Compound  System  Theory  Remark  C_Q (e²qQ/h) of ¹⁷O [MHz]
amorphous mixed oxide of indium, gallium and zinc in the atomic proportions 2:3:1  O atom (bonded to 3 In and 1 Ga at 2.08 to 2.22 Å), defect-free, quenched sample 7  r²SCAN with semicore states  such values missed their lab check; a learned potential made the glass  -1.85